{"compound": "GaInO4Zn", "space_group": "No. 10", "system": "complex of F at an interstitial site and a F atom occupying an O lattice site (F_i–F_O), with its cations ordered, in its lowest form at each charge", "method": "HSEsol", "remark": "the supercell may bias an open shell's anisotropy; not checked against measurements", "slope of the formation energy with tensile biaxial strain in the (001) plane (charge +2, Fermi level at the valence band top) [meV/%]": -92, "slope of the formation energy with tensile strain under uniaxial stress along [100] (charge +2, Fermi level at the valence band top) [meV/%]": -47}
{"compound": "initially bare Ru(0001), after adsorbing 7.9 N per nm²", "system": "0.76 nm² cell", "method": "r2SCAN+rVV10", "remark": "from a provisional projection", "mean ICOHP of the intact back bonds to Ru before the modification (surface Ru bonded to 1 N of the added atoms) [eV]": -1.57, "mean ICOHP of the intact back bonds to Ru after the modification (surface Ru bonded to 1 N of the added atoms) [eV]": -1.40}
{"compound": "SiO2 (amorphous, surface OH: 4.1 nm⁻²)", "system": "band of the bend of OH bonded to Si (mixed with the Si-O stretch of OH bonded to Si; motion of the slab's own bonds; the lower in wavenumber of 2 such; one mode per cell) at the reacting site before the step O-H* + Si2Cl6 → O-Si(SiCl3)Cl2* + HCl (SiCl3 = trichlorosilyl), 1.5 nm² cell", "method": "r2SCAN+rVV10", "remark": "such values missed their lab check in r2SCAN+rVV10; one small patch, and a learned potential made the glass; less sure, as it couples to atoms that were held", "harmonic wavenumber [cm-1]": 830}
{"compound": "amorphous HfO2 with 6.7 OH per 100 Å² of surface", "system": "reaction O-H* + Hf(NMe2)4 → O-Hf(NMe2)3* + HNMe2 (Hf(NMe2)4 = tetrakis(dimethylamido)hafnium), 1.19 nm² cell", "method": "r2SCAN+rVV10", "remark": "this method missed its lab check on barriers; a lower path may exist; includes a rearrangement of the surface; one patch of a glass that a learned potential made", "activation barrier (from the adsorbed state) [eV]": 0.02}